Calculated properties

DFT (r2SCAN) predicts that Sc₄CO [Imma] has an abs. cross section per particle volume (small sphere in water, 400–700 nm) of 24 μm²/μm³ and an abs. cross section per particle volume (small sphere in water, 700–1350 nm) of 8.6 μm²/μm³.
r²SCAN+rVV10 predicts that C8H8CuN6O4 [P21/c] has an average Bader volume per Cu atom of 10.0 Å^3, an average Bader volume per C atom of 8.0 Å^3, an average Bader volume per O atom of 14.1 Å^3, an average Bader volume per N atom of 14.9 Å^3 and an average Bader volume per H atom of 5.4 Å^3.
r²SCAN+rVV10 predicts that C6H8Cl2O4Pb2 [P21/c] has a hole effective mass m_h* at 2° from [001] of 0.68 m_0, a hole effective mass along the b axis of 4.0 m_0 and a m_h at 2° to the (100) plane normal of 9.6 m_0.
hybrid DFT (HSE06) gives double perovskite Ca₂CrMoO₆ a maximum magnitude of the atomic-sphere moment μ(Cr) of 2.40 Bohr magnetons and a maximum magnitude of the atomic-sphere moment μ(Mo) of 0.51 Bohr magnetons.
DFT (r2SCAN) gives YHfAu₄ [P4/mmm] an Au–Au nearest-neighbor distance of 2.83 Å, a nearest-neighbour Hf–Au distance of 2.88 Å and a nearest-neighbour Y–Au distance of 3.00 Å.
DFT (r2SCAN) predicts that Mg3RhBi [Pm] has an interband part of Im ε(ω) at a photon energy of 3 eV of 12 and an interband part of Im ε(ω) at a photon energy of 5 eV of 6.0.
DFT (r2SCAN) predicts that ordered BaMg₀.₅Zn₁.₅Al₂ [P4̄m2] has a nearest-neighbour Zn–Al distance of 2.68 Å, a nearest-neighbour Mg–Al distance of 2.76 Å and a nearest-neighbour Ba–Zn distance of 3.48 Å.
DFT (r2SCAN) predicts that Sr₃In₈Sn₃ [Immm] has a wavelength at the reflectance minimum of 630 nm and a dip reflectance of 65 %.
DFT (r2SCAN) predicts that Mo₃Rh₂Ir₃ [Immm] has an average Bader charge of Mo of 0.94 e, an average Bader charge of Rh of -0.30 e and an average Bader charge of Ir of -0.73 e.
r²SCAN+rVV10 shifted to the HSE06 gap gives Tl₂BaPuBr₈ [P2/m] a zero-frequency electronic refractive index of 2.21, a high-frequency dielectric constant of 4.88, a refractive index at a wavelength of 589 nm of 2.04, a birefringence Δn at long wavelengths of 0.252, a birefringence at 589 nm of 0.288 and a direct optical absorption onset E_onset at 1 μm⁻¹ of 1.15 eV.
DFT (r2SCAN) predicts that Sc6Zr2N [C2/c] has a number of 3d electrons per scandium atom in filled states of 1.7, a centre of gravity of the occupied Sc 3d states with respect to the Fermi energy of -1.18 eV, a number of 4d electrons per zirconium atom in filled states of 3.2, a centre of gravity of the occupied Zr 4d states with respect to the Fermi energy of -1.13 eV, a number of 2p electrons per nitrogen atom in filled states of 4.3 and a centre of gravity of the occupied N 2p states with respect to the Fermi energy of -4.26 eV.
hybrid DFT (HSE06) gives reedmergnerite (NaSi₃BO₈) a theoretical smallest valence-to-conduction band separation at the same k-point of 7.28 eV and a theoretical E_g (with SOC) of 7.17 eV.
r²SCAN+rVV10 predicts that Rb4OIBr [Cmcm] has a density of states effective mass for electrons of 0.38 m_0, an electron effective density of states (Nc) at room temperature of 5.9e+18 per cm³, an E_CB2 − E_CB1 of 1.28 eV, a m_h* of 1.5 m_0, a m*_DOS,h of 5.8 m_0 and an effective density of states in the valence band at room temperature of 3.5e+20 per cm³.
hybrid DFT (HSE06) gives CrMoO₄F [P4/nmm] a maximum magnitude of the atomic-sphere moment μ(Cr) of 2.42 Bohr magnetons.
r²SCAN+U predicts that BiCuTeO₆ [P4₂nm] has a DOS at E_F of 0.16 per eV per atom.
DFT (r2SCAN) gives Ba₂Ag₄InGe₃ [P4̄m2] a ħω_p of 4.40 eV, an rms band velocity at the Fermi level of 6.18 ×10⁵ m/s, a product of resistivity and mean free path of 16.3 ×10⁻¹⁶ Ω m², an ω_p,min of 3.47 eV, a maximum plasma energy ħω_p of 4.79 eV and a product of resistivity and electron mean free path along the most favourable axis of 13.8 ×10⁻¹⁶ Ω m².